Pt_3 on clean TiC(100), minimum-energy piled-up or vertical arrangement / r2SCAN+rVV10 / d_min(Pt-Pt) in the cluster 2.48 angstrom / nearest-neighbour distance to surface C 1.93 angstrom / Bader net charge on the supported cluster (positive = electron-deficient) -0.95 e / net Hirshfeld spin moment of the cluster 0.0 Bohr magnetons / cluster/support interaction energy with the isolated cluster kept at its adsorbed geometry (positive for attraction) 7.82 eV